amorphous tin zinc oxide (Sn:Zn = 1:1 in atomic ratio) with interstitial hydrogen, charge -1 (hydroxyl), O–Zn bond lengths 1.99 and 2.06 Å, O–Sn 2.30 Å, H to next O 1.71 Å by r2SCAN (remark: a learned potential made the glass; this method's wavenumbers just missed their lab check) => calculated harmonic O-H stretch frequency 3241 cm⁻¹, O-H bond length 0.987 angstrom, net charge on H by Bader partitioning 0.60 e